Within DFT-HSE06, Pt at the Ag position (PtAg) in tetragonal intermetallic AuAgIn₄ (space group P4/mmm) (1 out of 4) is found to have a mean density of states in a window of roughly ±0.4 eV centred on E_F of 0.301 states/eV per atom.